Computed values

Co/Al(111) (single adatom, 1.5% biaxial compression) by r2SCAN+rVV10 (remark: functionals disagree on its spin) -> d<sub>min</sub>(adatom–Al) at the saddle point of the lowest-energy hopping path 2.39 angstrom, z<sub>TS</sub> − z<sub>top</sub>(clean) for the lowest-barrier hop 1.69 angstrom, absolute Hirshfeld spin moment of the adatom at the saddle point of the easiest hop 1.92 μB